First-principles data

r2SCAN+rVV10 gives Sc-doped tetragonal (P42/nmc) HfO$_2$ with Sc on 6.25% of cation sites and compensating vacancies on 1.56% of O sites (on a (111) polar-phase template at -1% epitaxial strain, in its own energetically favored orientation, one Hf$_{30}$Sc$_2$O$_{63}$ quasirandom configuration) (remark: the tetragonal cell is distorted, and is tetragonal only on average) a volumetric mass density of 10.123 g/cm3 and an effective infrared-active mode frequency of 239 1/cm.
B2GP-PLYP-D3(BJ)//ωB97X-D3(BJ) gives gaseous Y(OH)3 (name: trihydroxoyttrium) (remark: not checked against measurements; a structure keeps a stray imaginary mode) an adiabatic electron affinity (EA_a) of 0.34 eV and a VDE (anion) of 0.50 eV.
transition-state theory on rev-vdW-DF2//r2SCAN+rVV10 predicts that the reaction O-H* + Ru(EtCp)2 → O-Ru(EtCp)* + EtCpH (Ru(EtCp)2 = bis(ethylcyclopentadienyl)ruthenium) at a full inhibitor layer of (dimethylamino)trimethylsilane (bound by SiMe3(NMe2) + H* → SiC3H9* + C2H7N; 2.5 per nm²), less one molecule per cell, on hydroxylated α-cristobalite SiO$_2$(101) (4.9 single silanols/nm²) (in-plane cell area 1.63 nm², pressure of the gas 10 Pa) (remark: not checked against measurements; from a constrained structure, not a true saddle; the separated products may be too high; with estimated vibrations) has a log10 of the net rate per site in s⁻¹ at 150 °C, ignoring competing reactions of -24.1, a log10 of the net rate per site in s⁻¹ at 250 °C, ignoring competing reactions of -20.2 and a log10 of the net rate per site in s⁻¹ at 350 °C, ignoring competing reactions of -17.4.
ωB97M-V without VV10//ωB97X-D3(BJ) predicts that gaseous Pt(acac)2 (name: bis(acetylacetonato)platinum) has a μ of 0.00 D.
r2SCAN+rVV10 predicts that a freestanding (100)-oriented ZrO$_2$ thin film 5 cation layers thick, cut from the ferroelectric orthorhombic Pca2_1 phase (bare slab, polar direction along c) (remark: not checked against measurements; it may have no barrier to the lower form; only metastable) has a cation Bader charge averaged over cation layer 1 on both sides (layer 1 = outermost) of 2.60 e, a cation Bader charge averaged over cation layer 2 on both sides (layer 1 = outermost) of 2.67 e and a cation Bader charge averaged over cation layer 3 on both sides (layer 1 = outermost) of 2.68 e.
PBEsol on rescaled r2SCAN geometries predicts that a freestanding [110]-oriented nanowire, 0.98 nm in diameter, of RhAl [Pm$\bar{3}$m] (24-atom Al$_{12}$Rh$_{12}$ repeat unit) (remark: this method missed its lab check on elements' work functions) has a work function of 4.49 eV.
PBE0-D3(BJ)//ωB97X-D3(BJ) predicts that gaseous RhMeCl2⁺ (doublet, cation of: dichloro(methyl)rhodium) (remark: a ground state's spin is unsure) has an E$_{elec}$(S = 3/2) − E$_{elec}$(S = 1/2) of -0.09 eV.
HSE06 (partly with r2SCAN force constants) + T-matrix and Boltzmann transport predicts that O on As's site in zinc-blende GaAs [F-43m] (charge +1, no free-carrier scattering, 1e20 defects/cm³) (remark: the same calculation in r2SCAN missed its lab check on dopants that give free carriers) has a mean phonon-defect scattering rate at 0.5 THz (mass perturbation only) of 0.0072 ns⁻¹, a mean phonon-defect scattering rate at 1 THz (mass perturbation only) of 0.12 ns⁻¹, a mean phonon-defect scattering rate at 1.5 THz (mass perturbation only) of 0.70 ns⁻¹, a mean phonon-defect scattering rate at 2 THz (mass perturbation only) of 3.6 ns⁻¹, a mean phonon-defect scattering rate at 3 THz (mass perturbation only) of 20 ns⁻¹ and a mean phonon-defect scattering rate at 4 THz (mass perturbation only) of 6.6 ns⁻¹.